We ran vdW-DF3-opt1 on the neutral point defect Ag_Ir in monoclinic Zn₅Ag₂Ir (#12) (32 atoms/cell) and found that its D(E) averaged from about 0.4 eV below to about 0.4 eV above E_F is 0.293 states/eV per atom.

When the (010) facet of monoclinic Sn₂Au₅Sb₂ (#12) (8.9 Å thick film) is calculated with N12, the D(E) averaged from about 0.2 eV below to about 0.2 eV above E_F is 0.457 states/eV per atom.